First-principles data

compound, system, method, remark, "core-level N 1s binding energy (from the vacuum level of the adsorbate-free surface, calibrated to one measured line) [eV]", core-level N 1s binding-energy shift (relative to the substrate's own line) [eV], final-state (screening) part of the N 1s shift (relative to the substrate's own line) [eV]
clean (0001) surface of β-Si3N4, "surface N atom (bonded to N and Si; 0.6 Å above the adsorbate-free surface's top heavy atom) beside reacted O3 (split into O (on Si) and O2 (on N and Si)), adsorbate coverage of 0.67 per nm²", r²SCAN ΔSCF on r²SCAN+rVV10 geometries, "its lab check passed, but had no case like this; the surface is metastable, as it has a lower form; other products may be lower; less sure, as electrons probably drifted into a level that the hole pulls down", 403.57, 0.94, -1.25